{"compound": "SiO2 on Si(001)", "system": "Si dangling bond (backed by three Si, a model of the Pb1 centre) with added SH (charge 0; 0.4 Å into the amorphous SiO2 from the interface; nearest its centre are S at 0.8 Å, H at 1.2 Å and Si at 1.6 Å) in a stack", "method": "PBEsol on HSE06 geometries", "remark": "atoms' shifts narrowly missed their lab check; one small model of the interface", "defect-induced initial-state Si 2p core-level shift for one atom 1.6 Å from the defect center [eV]": 0.32, "defect-induced initial-state O 1s core-level shift for one atom 3.0 Å from the defect center [eV]": 0.03, "defect-induced initial-state Si 2p core-level shift for one atom 3.1 Å from the defect center [eV]": -0.11, "defect-induced initial-state Si 2p core-level shift for one atom 3.2 Å from the defect center [eV]": -0.02, "defect-induced initial-state Si 2p core-level shift for one atom 3.3 Å from the defect center [eV]": -0.02, "defect-induced O 1s core-level binding energy shift (initial-state approximation, single atom at 3.3 Å from the defect centre, lower-valued of 2 groups there) [eV]": 0.07}
{"compound": "SiO₂/4H-SiC(112̄0) interface", "system": "Si dangling bond (backed by three C) (charge -1; 0.6 Å into the 4H-SiC from the interface; nearest its centre are Si at 0.0 Å, C at 1.9 Å and C at 2.0 Å) in a stack", "method": "PBEsol on HSE06 geometries", "remark": "atoms' shifts narrowly missed their lab check; one small model of the interface", "initial-state contribution to the defect-induced Si 2p binding-energy shift ΔE_B, averaged over 2 atoms at a distance of 2.9 Å from the defect center [eV]": -0.55, "defect-induced initial-state C 1s core-level shift for one atom 3.0 Å from the defect center [eV]": -0.50, "defect-induced initial-state Si 2p core-level shift for one atom 3.1 Å from the defect center [eV]": -0.61, "defect-induced Si 2p core-level binding energy shift (initial-state approximation, single atom at 3.2 Å from the defect centre, lower-valued of 2 groups there) [eV]": -0.63, "defect-induced Si 2p XPS binding energy shift in the initial-state approximation for the one atom of the higher-valued of 2 types located 3.2 Å from the center of the defect [eV]": -0.57, "initial-state contribution to the defect-induced Si 2p binding-energy shift ΔE_B, averaged over 2 atoms at a distance of 3.3 Å from the defect center [eV]": -0.59}
{"compound": "HfO₂-on-SiO₂ dielectric stack on the (110) surface of silicon", "system": "Si dangling bond (backed by three Si, a centre of the Pb family) (charge +1; 1.1 Å into the Si from the Si/SiO2 interface at the channel's upper face; nearest its centre are Si at 0.0 Å, Si at 2.3 Å and Si at 2.3 Å) in a stack", "method": "PBEsol on HSE06 geometries", "remark": "atoms' shifts narrowly missed their lab check; one small model of the interface", "defect-induced Si 2p core-level binding energy shift (initial-state approximation, single atom at 4.1 Å from the defect centre, lower-valued of 2 groups there) [eV]": 0.23, "defect-induced Si 2p XPS binding energy shift in the initial-state approximation for the one atom of the higher-valued of 2 types located 4.1 Å from the center of the defect [eV]": 0.33}